- 4H polytype of SiC (P6₃mc) with nitrogen substituted for 6.25% of its carbon atoms (3.0×10²¹ dopants per cm³), neutral dopant in a periodic supercell, quasi-cubic site with 4 Si neighbors, undoped r2SCAN lattice parameters, 3m site symmetry, without SOC: TASK on r²SCAN geometries (remark: not checked against measurements; another form is close in energy, and other methods may prefer it) Fermi level referenced to the CBM in the charged, jellium-compensated undoped cell with as many conduction electrons 0.613 eV
- In-doped ZnO (P63mc, 1.39% of Zn sites substituted, 5.9×10²⁰ cm⁻³), periodic charge-neutral doping, pristine r2SCAN lattice constants, SOC not included: r2SCAN meta-GGA (remark: not checked against measurements) Fermi level referenced to the CBM in the charged, jellium-compensated undoped cell with as many conduction electrons 0.872 eV
- 3C-SiC (F-43m) with Bi on 3.7% of the Si sites (1.8×10²¹ cm⁻³), periodic array of neutral dopants, at the undoped r2SCAN lattice, no spin-orbit coupling: TASK on r²SCAN geometries (remark: not checked against measurements) electron Fermi energy (E_F − E_c) from the unperturbed host band structure at the same carrier concentration 0.761 eV, g(E_F) of the undoped host in the rigid-band model at equal electron concentration 4e+21 per eV per cm³
- heavily phosphorus-doped germanium (Fd-3m, 3.12% of sites substituted, 1.4×10²¹ cm⁻³), periodic dopants in the neutral charge state, undoped r2SCAN lattice vectors, spin-orbit effects omitted, bottom of the conduction band taken at L: r2SCAN meta-GGA (remark: not checked against measurements; the Fermi level is uncertain; the sampled k-points may miss some valleys) Fermi level position with respect to the conduction band edge (E_F − E_c) 0.527 eV
- Ta-doped SnO2 (P42/mnm, 2.08% of Sn sites substituted, 5.7×10²⁰ cm⁻³), periodic charge-neutral doping, pristine r2SCAN lattice constants, SOC not included: LAK on r²SCAN geometries (remark: not checked against measurements) Fermi level position with respect to the conduction band edge (E_F − E_c) 0.843 eV
- Si-substituted InP (F-43m, In-site dopant fraction 6.25%, dopant concentration 1.2×10²¹ cm⁻³), periodic doping, neutral charge state, lattice vectors held at pristine r2SCAN+rVV10 values, SOC off: r2SCAN meta-GGA (remark: not checked against measurements; the sampled k-points may miss some valleys) Fermi level referenced to the CBM in the charged, jellium-compensated undoped cell with as many conduction electrons 1.031 eV
- 3C-SiC (F-43m) with Sb on 3.7% of the Si sites (1.8×10²¹ cm⁻³), periodic array of neutral dopants, at the undoped r2SCAN lattice, no spin-orbit coupling: r2SCAN meta-GGA (remark: not checked against measurements) Fermi level referenced to the CBM in the charged, jellium-compensated undoped cell with as many conduction electrons 0.712 eV
- Sb-doped ZnO (P63mc, 2.08% of Zn sites substituted, 8.8×10²⁰ cm⁻³), ordered neutral dopants, r2SCAN lattice parameters of the pristine host, site symmetry 3m, spin-orbit coupling neglected: LAK on r²SCAN geometries (remark: not checked against measurements; another form is close in energy, and other methods may prefer it) Fermi level position with respect to the conduction band edge (E_F − E_c) 0.774 eV
- 4H-SiC (P63mc) with Sb on 1.56% of the C sites (7.6×10²⁰ cm⁻³), periodic array of neutral dopants, site beside 4 Si (hexagonal), at the undoped r2SCAN lattice, site symmetry 3m, no spin-orbit coupling: r2SCAN meta-GGA (remark: not checked against measurements; another form is close in energy, and other methods may prefer it) Fermi level referenced to the CBM in the charged, jellium-compensated undoped cell with as many conduction electrons 0.290 eV
- InGaZnO4 (R3m) with W on 25% of the Ga sites (3.1×10²¹ cm⁻³), crystal with Ga and Zn in separate layers, periodic array of neutral dopants, at the undoped r2SCAN lattice, site symmetry m, no spin-orbit coupling: HSE06 on r²SCAN geometries (remark: not checked against measurements; another form is close in energy, and other methods may prefer it; dopant states pin the Fermi level, so the carrier count is an estimate) Fermi level position with respect to the conduction band edge (E_F − E_c) 0.847 eV
- Br-substituted 2H-WS2 (P63/mmc, 6.25% of the S sublattice, 2.3×10²¹ dopants/cm³), layered bulk, periodic dopants (q = 0), undoped r2SCAN+rVV10 cell, w/o SOC: LAK on r²SCAN+rVV10 geometries (remark: not checked against measurements; the sampled k-points may miss some valleys) Fermi level referenced to the CBM in the charged, jellium-compensated undoped cell with as many conduction electrons 0.267 eV
- rhombohedral InGaZnO4 (R3m) with Zr substituting for 11.1% of the In (1.4×10²¹ dopants per cm³), Ga and Zn ordered into separate layers, periodic impurities in the neutral charge state, lattice vectors from r2SCAN before doping, SOC off: TASK on r²SCAN geometries (remark: not checked against measurements) Fermi level position with respect to the conduction band edge (E_F − E_c) 1.201 eV